Calculated properties

1. iron diboride (FeB2), thin (10-10)-oriented layer, about 10 Å thick, with Mn for the outermost Fe: DFT-LDA magnetic moment per atom 0.03 Bohr magnetons per atom
2. (001) MnGaSn surface (I4/mmm), 12.2 Å film: HSE06 hybrid DFT magnetic moment per atom 1.20 Bohr magnetons per atom